First-principles data

Within G0W0@ωB97X-D3(BJ)//ωB97X-D3(BJ), gaseous Si(OH)(OEt)3 (name: triethoxy(hydroxy)silane) is found to have a vertical ionization energy from occupied level 7 (counted from the HOMO, degenerate levels as one) of 13.2 eV, a vertical ionization energy from occupied level 8 (counted from the HOMO, degenerate levels as one) of 13.2 eV, a vertical ionization energy from occupied level 9 (counted from the HOMO, degenerate levels as one) of 13.3 eV, a vertical ionization energy from occupied level 10 (counted from the HOMO, degenerate levels as one) of 13.7 eV, a vertical ionization energy from occupied level 11 (counted from the HOMO, degenerate levels as one) of 13.7 eV and a vertical ionization energy from occupied level 12 (counted from the HOMO, degenerate levels as one) of 14.5 eV. The reaction O-H* + AlCl3 → O-AlCl2* + HCl (first ligand exchange) on hydroxylated anatase TiO2(001), with 4.7 terminal OH per nm² (1.28 nm² cell) was studied in r²SCAN+rVV10 (remark: not checked against measurements), where its ΔE_ads before reaction (negative if bound) equals -2.22 eV, its reaction energy from separated reactants to separated products equals -1.63 eV, its E(adsorbed products) − E(separated reactants), before desorption equals -1.97 eV and its desorption energy E_des (gaseous product) equals 0.33 eV. Within PBEsol on r²SCAN+rVV10 geometries, a shorted capacitor of polar (Pca21) Hf0.5Zr0.5O2 (001) between HfN(001) electrodes (8 cation planes thick, ordered alloy, rock-salt HfN strained to fit the film, abrupt single-domain model, polarization counted from cubic fluorite) (remark: the same calculation in HSE06 missed its lab check; the film became distorted at an interface) is found to have an electron Schottky barrier height with polarization pointing away from the interface of 1.79 eV, a Schottky barrier for electrons ΦBn (P toward the contact) of 0.86 eV, a hole barrier height for polarization directed away from the interface of 2.23 eV and a p-type Schottky barrier with polarisation pointing towards the interface of 3.17 eV. Co on Mo at the coincident-site interface of tetragonal MoSi₂ (110) and β Si₃N₄ (0001) (substituting for Mo 1.1 Å from the interface plane, one solute atom per 0.53 nm², matched at 3:1 surface cells, rotated by 29.9°, Si3N4 strained by 3.1% and 2.8%) was studied in r2SCAN (remark: not checked against measurements; an idealized interface, with no sites tried inside the Si3N4), where its E_seg relative to a substitutional site in bulk MoSi₂ (negative if bound) equals -2.61 eV. The O-La pair (Oᵢ–La_Al) in alpha-Al₂O₃ [#167] (charge +2, spin 1, about C1 symmetry, nucleus: O with 1 O at 1.32 Å, 1 Al at 1.79 Å and 1 La at 2.52 Å, part of the defect, 3.96 Å from the atom with the most spin) was studied in PBEsol on HSE06 geometries, where its isotropic part of the ¹⁷O hyperfine tensor equals -10.6 MHz, its anisotropic ¹⁷O hyperfine coupling constant b (A∥ = a + 2b) equals -36.7 MHz, its quadrupolar coupling constant χ of oxygen-17 equals 12.8 MHz and its net unpaired spin inside the atomic Voronoi polyhedron equals 0.414 electrons. Within r2SCAN, NbN [Fm-3m] (in shear on (110) along [001], other stresses relaxed) (remark: in r2SCAN the structure is unstable, or nearly so, even before it's strained) is found to have a shear stress (true) at 35% applied shear strain of 32.8 GPa, a shear stress (true) at 38.5% applied shear strain of 40.2 GPa, a shear stress (true) at 42% applied shear strain of 48.2 GPa, a shear stress (true) at 45.5% applied shear strain of 56.4 GPa, a shear stress (true) at 47.2% applied shear strain of 59.8 GPa and a shear stress (true) at 48.1% applied shear strain of 61.4 GPa. Within r2SCAN, Ca diffusion by exchange with a vacancy in hexagonal MoC [#187] (on Mo's site, paired with a vacancy of Mo) is found to have a Bader charge on Ca at the saddle point of 1.26 e, a μ(Ca) at the transition state of 0 Bohr magnetons, a transition-state relaxation volume of 7.5 Å^3, a d_min(Ca-C) at the TS of 2.27 Å and a d_min(Ca-Mo) at the TS of 2.84 Å. Within LAK on r²SCAN geometries, an O atom (bonded to 2 Ga and 1 Zn; 3.36 Å from the defect) at interstitial H (charge +1; as a hydroxyl; nearest metals Zn at 2.3 Å, Ga at 2.3 Å, Zn at 2.4 Å, Ga at 2.6 Å and Ga at 2.6 Å) in amorphous oxide of Ga and Zn in the atomic ratio 1:1 (remark: such values missed their lab check; a learned potential made the glass) is found to have a C_Q (e²qQ/h) of ¹⁷O of 4.22 MHz. gaseous AlH(tBu) (name: (tert-butyl)hydridoaluminium) was studied in binary-encounter-Bethe (BEB) theory on G0W0 levels//ωB97X-D3(BJ) (remark: not checked against measurements), where its total electron impact ionisation cross-section at 8 eV equals 0.117 Å², its total electron impact ionisation cross-section at 10 eV equals 0.629 Å², its total electron impact ionisation cross-section at 12 eV equals 1.36 Å², its total electron impact ionisation cross-section at 15 eV equals 3.28 Å², its total electron impact ionisation cross-section at 20 eV equals 7.18 Å² and its total electron impact ionisation cross-section at 30 eV equals 12.3 Å². F on C's site next to P on C's site in 4H-SiC [P63mc] (4H polytype, charge +1, spin 1/2, on the quasi-cubic site of C and the quasi-cubic site of C, about C1 symmetry, nucleus: C with 4 Si at 1.86 to 1.90 Å, 1.86 Å from the atom with the most spin) was studied in PBEsol on HSE06 geometries, where its isotropic ¹³C hyperfine coupling constant equals 32.9 MHz, its axial component b of the carbon-13 hyperfine tensor (A∥ = a + 2b) equals 4.16 MHz and its net unpaired spin inside the atomic Voronoi polyhedron equals 0.059 electrons. Within LAK on r²SCAN geometries, an In atom (neighbours O at 2.11, 2.14 and 2.19 Å; H at 1.91 Å; nearest metal Zn at 3.06 Å; 1.91 Å from the defect) with the most spin in its sphere at an O vacancy with one H 3.6 Å away (charge 0; as H on metal; the missing O was bonded to 3 In; the metals nearest to the vacant site are In at 2.0 Å, In at 2.0 Å, In at 2.7 Å, In at 3.4 Å and In at 3.5 Å) in amorphous In-Zn oxide (In:Zn = 2:1) (remark: not checked against measurements; a learned potential made the glass; it may ionize in a larger cell; the isotropic part lacks core polarization; this form is never the stable one in HSE06) is found to have a Fermi contact term for ¹¹⁵In of 2535 MHz, a ¹¹⁵In hyperfine interaction along the principal axis of weakest coupling of 2443 MHz, a principal hyperfine parameter Aii of ¹¹⁵In (second largest in magnitude) of 2447 MHz and a principal ¹¹⁵In hyperfine coupling constant of greatest magnitude of 2716 MHz. gaseous Co(EtCp)(OH)⁺ (singlet, cation of: (ethylcyclopentadienyl)(hydroxo)cobalt) was studied in ωB97M-V//ωB97X-D3(BJ) (remark: a ground state's spin is unsure), where its electronic spin-state splitting (quintet minus singlet) equals 0.46 eV. Within RPBE on r²SCAN+rVV10 geometries, one Cs atom on free-standing monolayer 1H-MoS2 with O in place of both S atoms of one column (remark: the same calculation in r2SCAN+rVV10 missed its lab check) is found to have a −ΔE_ads at the most stable site, relative to the free atom of 1.74 eV, a ΔETS for atom permeation, referenced to the gas-phase atom of 11.18 eV, a relative energy of the deepest site (zero: adatom on pristine sheet) of -0.36 eV and an ETS for penetration vs. adatom on the pristine sheet of 12.56 eV. gaseous ZrCl4(NHMe2) (name: tetrachloro(dimethylamine)zirconium) was studied in G0W0@ωB97X-D3(BJ)//ωB97X-D3(BJ) (remark: not checked against measurements), where its vertical ionization energy from occupied level 13 (counted from the HOMO, degenerate levels as one) equals 18.2 eV, its vertical ionization energy from occupied level 14 (counted from the HOMO, degenerate levels as one) equals 22.3 eV, its vertical ionization energy from occupied level 15 (counted from the HOMO, degenerate levels as one) equals 24.0 eV, its vertical ionization energy from occupied level 16 (counted from the HOMO, degenerate levels as one) equals 24.1 eV, its vertical ionization energy from occupied level 17 (counted from the HOMO, degenerate levels as one) equals 24.4 eV and its vertical ionization energy from occupied level 18 (counted from the HOMO, degenerate levels as one) equals 29.8 eV. Within r²SCAN+rVV10, the reaction Si-O + HF → Si-F + H-O of one molecule with one Si-O bond in amorphous Na2Si2O5 (at one 1.61 Å bond picked as typical, with the attacked Si bonded to 4 O, and the leaving O to 2 Si at an angle of 162° to the bond) (remark: a learned potential made the glass; other bonds change too; leaves out any barrier to the bond's final parting; a higher saddle may lie on the way) is found to have a ΔZPE‡ relative to the separated gas molecule and glass host of 0.05 eV. Within r²SCAN on HSE06 geometries, a C-on-O substitution (C_O) in monoclinic Ga₂O₃ (charge -1, spin 1/2, on the O site with 3 Ga at a mean 1.87 Å, about Cs symmetry, nucleus: O with 3 Ga at 1.84 to 1.95 Å, 2.77 Å from the atom with the most spin) (remark: in a test radical the isotropic part was over 25% off the all-electron value) is found to have an isotropic part of the ¹⁷O hyperfine tensor of -33.3 MHz and an anisotropic ¹⁷O hyperfine coupling constant b (A∥ = a + 2b) of -7.39 MHz. near-interfacial V_O in a stack of nitrided SiO₂ on the polar basal planes of 4H-SiC (2.0 Å into the amorphous SiO2 from interface 1, the Si face, (0001), of 4H-SiC against nitrided SiO2, at a site bonded to 2 Si) was studied in HISS (remark: one site in one model; shallow levels aren't counted; the carrier is trapped on other atoms nearby; its rebonding leaves an atom further out short of a bond), where its stable charge state for EF at the 4H-SiC conduction band minimum equals 0.00 e. Cd on Ge's site in alpha-GeSe [Pnma] was studied in r²SCAN+rVV10 with HSE06 band edges, where its highest stable defect charge state equals 0.00 e. a Ge dangling bond backed by two Si and one Ge near the interface of SiO₂ on relaxed Si₀.₅Ge₀.₅(001) (0.5 Å into the Si0.5Ge0.5 from interface 2, total charge +1, reaction: Ge-H + H on an anion → bare Ge + H2) was studied in HISS + transition-state theory with a kT/h prefactor (remark: one path at one site in one model; the same calculation in HSE06 missed its lab check), where its log10 kf (kf in s⁻¹, ZPE-corrected) at 125 °C equals 7.8, its log10 kf (kf in s⁻¹, ZPE-corrected) at 400 °C equals 10.1, its log10 of the backward rate constant in s⁻¹, including ZPE correction, at 125 °C equals 9.9 and its log10 of the backward rate constant in s⁻¹, including ZPE correction, at 400 °C equals 11.4. the reaction Ti(C6H6)2* → Ti(cyclo[CCHCHCHCHCH])(C6H6)* + H* on Si-terminated C54-TiSi2(111) precovered with 5.5 I per nm² (1.82 nm² cell) was studied in harmonic transition-state theory on RPBE//rev-vdW-DF2 (remark: the barrier may be too low, as DFT didn't follow the whole path; any barrier to entering the layer is left out; may be too fast, as any rise to the separated fragments isn't counted), where its log10 of the reactive sticking probability at 300 °C, assuming no blocking by the layer equals -22.8. Within DD-PBE0 on HSE06 geometries, a Rh-on-Hf substitution (Rh_Hf) in HfZrO₄ [#7] (polar orthorhombic phase, Hf and Zr in alternate (001) planes, charge -2, spin 1/2, about C1 symmetry, nucleus: O with 2 Zr at 1.96 to 2.05 Å and 1 Rh at 2.26 Å, 2.26 Å from the atom with the most spin) is found to have an isotropic part of the ¹⁷O hyperfine tensor of -64.3 MHz, an anisotropic ¹⁷O hyperfine coupling constant b (A∥ = a + 2b) of -14.1 MHz, a quadrupolar coupling constant χ of oxygen-17 of -1.71 MHz and a net unpaired spin inside the atomic Voronoi polyhedron of 0.088 electrons. A Ga atom (bonded to 5 O at 1.85 to 2.03 Å; 3.6 Å from the defect's centre; 2.3 Å into the amorphous InGaZnO4 from the interface) at Sn on Ga's site with added H (charge +2; 1.1 Å into the amorphous InGaZnO4 from the interface) in a stack of amorphous Al2O3 on amorphous InGaZnO4 was studied in PBEsol ΔSCF on HSE06 geometries (remark: atoms' shifts narrowly missed their lab check; one small model of the interface; includes a wider rearrangement of the stack), where its Ga 2p BE shift vs. the same atom without the defect equals 0.50 eV, its initial-state term of ΔEB(Ga 2p) relative to the same atom in the defect-free model equals 0.52 eV and its Ga 2p chemical shift due to final-state effects, relative to the same atom in the defect-free system equals -0.02 eV. Y on Hf's site next to Zr on Hf's site in HfO2 [Pca21] (charge 0, spin 1/2, about C1 symmetry, nucleus: Zr with 7 O at 2.04 to 2.25 Å, part of the defect, 4.38 Å from the atom with the most spin) was studied in HSE06 (remark: the isotropic part is numerically unsure by about 3 MHz; the electron may be partly the host's own; the isotropic part lacks core polarization), where its A(⁹¹Zr) principal value (smallest in magnitude) equals -0.03 MHz, its ⁹¹Zr hyperfine interaction tensor eigenvalue of second-largest magnitude equals -0.13 MHz and its largest-magnitude principal value of the ⁹¹Zr hyperfine tensor equals -0.49 MHz. Within PBEsol, Ru substituting for W at the coincidence interface of tetragonal WSi2(110) with Ti-terminated TiN(111) (one solute atom per 0.71 nm², matched at 4:9 surface cells, rotated by 0.2°, TiN strained by 1.2% and 0.4%) (remark: not checked against measurements; an idealized interface, with no sites tried inside the TiN) is found to have a solute segregation energy to the energetically preferred site from a substitutional site in bulk WSi₂ (negative if bound) of -1.21 eV.